Computed values

r2SCAN predicts that Ni3AuN in Pmmm has an atomic volume of 11.2 Å3/atom.
r2SCAN predicts that Hf4ZrMnSb2 in I4/mcm has a μ_Hf of -0.15 μB, a μ_Zr of 0.15 μB and a μ_Mn of 2.58 μB.